Calculated properties

Compound & Space group & Functional & Remark & Net magnetic moment [μB per atom] \\
\hline
orthorhombic ZnCaSi$_{2}$ & Cmcm, #63 & vdW-DF-cx & - & 0.00 \\
trigonal RbSeO$_{2}$F & P3$_{1}$, #144 & r²SCAN & - & 0.00 \\
rhombohedral Ni$_{2}$SrLi$_{2}$Si$_{2}$ & R$\bar{3}$m, #166 & r²SCAN & - & 0.00 \\
monoclinic HgK$_{2}$Te$_{2}$ & C2/m, #12 & r2SCAN+rVV10 & - & 0.00 \\
orthorhombic Na$_{2}$S$_{2}$ & Pnnm, #58 & r²SCAN & - & 0.00 \\
cubic Mg$_{3}$Er & Pm$\bar{3}$m, #221 & GGA-PBEsol & 4f moments left out & 0.00 \\
Ruddlesden-Popper Al$_{2}$Gd$_{2}$SrO$_{7}$ & - & r²SCAN & - & 0.00 \\
hexagonal MnNbGe & P$\bar{6}$2m, #189 & r²SCAN & - & 0.00 \\
tetragonal Th$_{2}$O$_{2}$Te & I4/mmm, #139 & GGA-PBEsol & - & 0.00 \\
tetragonal CrSe & P4/nmm, #129 & r2SCAN+rVV10 & - & 0.00 \\
monoclinic BaB$_{2}$O$_{6}$H$_{4}$ & C2/m, #12 & r²SCAN & - & 0.00 \\
monoclinic Pb$_{2}$NaBr$_{5}$ & C2/c, #15 & r2SCAN+rVV10 & - & 0.00 \\
rhombohedral LaKTe$_{2}$ & R$\bar{3}$m, #166 & r²SCAN & - & 0.00 \\
cubic Mg$_{2}$ErCa & Fm$\bar{3}$m, #225 & r²SCAN & 4f moments left out & 0.00 \\
tetragonal GeSiS$_{4}$ & I$\bar{4}$, #82 & r²SCAN & - & 0.00 \\
orthorhombic Zn$_{3}$Ag$_{4}$Tm$_{2}$ & Fmmm, #69 & r²SCAN & 4f moments left out & 0.00 \\
Sc2O2Se & P63/mmc & r²SCAN & - & 0.00 \\
CaPdSi & P213 & r²SCAN & - & 0.00 \\
CuI & Cmme & r2SCAN+D4 & - & 0.00 \\
tetragonal LiSbS$_{2}$ & I4$_{1}$/amd, #141 & GGA-PBEsol & - & 0.00 \\
HfS2 & P-3m1 & r²SCAN & - & 0.00 \\
orthorhombic Sn$_{2}$CuLa & Cmcm, #63 & r²SCAN & - & 0.00 \\
NbSi & Cmcm & GGA-PBEsol & - & 0.00 \\
CuCd2I5 & P21/m & r2SCAN+rVV10 & - & 0.00 \\